First-principles data

PBEsol ΔSCF on HSE06 geometries run on amorphous SiO2 capped with amorphous HfO2, Hf atom (bonded to 6 O at 1.97 to 2.73 Å; 2.1 Å from the defect's centre; 4.8 Å into the amorphous HfO2 from the interface) at an O vacancy (charge +1; spin moment 1 μB; 5.5 Å into the amorphous HfO2 from the interface) in a stack (remark: atoms' shifts narrowly missed their lab check; one small model of the interface; the frozen core made Hf's shifts 21% too large in test molecules) finished: ΔE_init(Hf 4f) relative to the mean binding energy inside defect-free a-HfO2 = -0.14 eV, Hf 4f final-state shift, referenced to the mean peak position in the interior of the pristine amorphous HfO2 = -0.33 eV
r2SCAN ΔSCF run on m-hafnium oxide, Ta interstitial defect (Ta_i), charge +1, atom: Hf with 7 O at 2.05 to 2.32 Å and 1 Ta at 2.57 Å, 2.6 Å from the defect (remark: such values missed their lab check, which had only other elements; the frozen core may make Hf's shifts 10 to 20% too large) finished: initial-state term of ΔE_B(Hf 4f) (defective minus perfect crystal) = -0.66 eV